Computed values

Within detailed balance with unit sticking on r2SCAN+rVV10//rev-vdW-DF2, SiHI3 adsorbed on Ru/Si-terminated CsCl-type RuSi(110) (remark: the same calculation in rev-vdW-DF2 missed its lab check on binding energies) is found to have a base-10 logarithm of the desorption rate constant in s⁻¹ at 200 °C of 4.8, a base-10 logarithm of the desorption rate constant in s⁻¹ at 300 °C of 7.0 and a base-10 logarithm of the desorption rate constant in s⁻¹ at 400 °C of 8.4.